First-principles data

monoclinic CuP$_{3}$Si$_{2}$ (space group Cm) by SOGGA => Hill shear modulus 54.16 GPa, E$_{Hill}$ 139.2 GPa, ν (Hill average) 0.285, v$_{L}$ (polycrystal) 7.329 km/s, transverse wave speed c$_{T}$ in a polycrystalline solid 4.016 km/s, θ$_{D}$ from elastic constants 513.2 K
Cd4Zn4S3Se5 (space group P3m1) by PET-MAD-S 1.6 (machine-learned potential) => Hill shear modulus 20.44 GPa, E$_{Hill}$ 54.85 GPa, second-order elastic constant C$_{11}$ 84.36 GPa, second-order elastic constant C$_{12}$ 44.31 GPa, second-order elastic constant C$_{13}$ 38.96 GPa, second-order elastic constant C$_{33}$ 109.2 GPa
tetragonal Ca$_{3}$La$_{4}$ (space group I4/mmm) by MACE-MPA-0 (machine-learned potential) => Hill shear modulus 15.65 GPa, E$_{Hill}$ 38.41 GPa, second-order elastic constant C$_{11}$ 52.97 GPa, second-order elastic constant C$_{12}$ 2.96 GPa, second-order elastic constant C$_{13}$ 17.43 GPa, second-order elastic constant C$_{33}$ 30.87 GPa
rhombohedral Ag$_{2}$Cu$_{7}$ (space group R$\bar{3}$) by PET-OMat-S (machine-learned potential) => Hill shear modulus 33.97 GPa, E$_{Hill}$ 93.45 GPa, second-order elastic constant C$_{11}$ 183.2 GPa, second-order elastic constant C$_{12}$ 102.5 GPa, second-order elastic constant C$_{13}$ 88.71 GPa, second-order elastic constant C$_{33}$ 199.4 GPa
trigonal F$_{6}$Mg$_{2}$Sr (space group P$\bar{3}$1m) by DFT (PBEsol) => Hill shear modulus 32.15 GPa, E$_{Hill}$ 83.83 GPa, second-order elastic constant C$_{11}$ 120.6 GPa, second-order elastic constant C$_{12}$ 54.41 GPa, second-order elastic constant C$_{13}$ 52.50 GPa
Sr3CaZn4O8 (space group Pm) by MACE-MPA-0 (machine-learned potential) => Hill shear modulus 49.04 GPa, E$_{Hill}$ 123.2 GPa, maximum phonon frequency at Γ (simulation cell) 581.6 cm-1, ΔE$_{mix}$ vs. Pnma SrZnO$_{2}$ and Pnma CaZnO$_{2}$ 7.881 meV per atom, ν (Hill average) 0.257, v$_{L}$ (polycrystal) 5.376 km/s
orthorhombic AgCu$_{5}$ (space group Cmmm) by PET-OMAD-S (machine-learned potential) => Hill shear modulus 47.21 GPa, E$_{Hill}$ 127.9 GPa, ν (Hill average) 0.354, v$_{L}$ (polycrystal) 4.663 km/s, transverse wave speed c$_{T}$ in a polycrystalline solid 2.216 km/s, θ$_{D}$ from elastic constants 321.9 K
monoclinic Cl$_{6}$InTl (space group C2) by PET-OMat-S+D3(BJ) (machine-learned potential) => Hill shear modulus 7.41 GPa, E$_{Hill}$ 18.98 GPa, maximum phonon frequency at Γ (simulation cell) 262.1 cm-1, ΔE$_{mix}$ vs. C2/m InCl$_{3}$ and C2/m TlCl$_{3}$ 0.365 meV per atom, ν (Hill average) 0.280
tetragonal AuCa$_{3}$Pd$_{2}$ (space group P4/mmm) by PET-MAD-S 1.6 (machine-learned potential) => Hill shear modulus 24.23 GPa, E$_{Hill}$ 63.90 GPa, second-order elastic constant C$_{11}$ 90.34 GPa, second-order elastic constant C$_{12}$ 43.85 GPa, second-order elastic constant C$_{13}$ 42.48 GPa, second-order elastic constant C$_{33}$ 89.54 GPa
tetragonal ordered Mg$_{0.2}$Cd$_{0.4}$Hg$_{0.4}$S (space group I$\bar{4}$m2) by PET-OMat-S (machine-learned potential) => Hill shear modulus 17.30 GPa, E$_{Hill}$ 46.74 GPa, second-order elastic constant C$_{11}$ 81.89 GPa, second-order elastic constant C$_{12}$ 30.43 GPa, second-order elastic constant C$_{13}$ 45.66 GPa, second-order elastic constant C$_{33}$ 62.62 GPa
orthorhombic AlBaGaSe$_{4}$ (space group Ama2) by DFT (PBEsol) => Hill shear modulus 16.76 GPa, E$_{Hill}$ 42.48 GPa, maximum phonon frequency at Γ (simulation cell) 386.2 cm-1, ΔE$_{mix}$ vs. Cccm BaGa$_{2}$Se$_{4}$ and Cccm BaAl$_{2}$Se$_{4}$ 1.292 meV per atom, ν (Hill average) 0.267, v$_{L}$ (polycrystal) 3.377 km/s
Ga2S5 (space group I4/m) by PET-MAD-S 1.6 (machine-learned potential) => Hill shear modulus 28.79 GPa, E$_{Hill}$ 65.92 GPa, second-order elastic constant C$_{11}$ 71.91 GPa, second-order elastic constant C$_{12}$ -10.81 GPa, second-order elastic constant C$_{13}$ 15.94 GPa, second-order elastic constant C$_{33}$ 113.1 GPa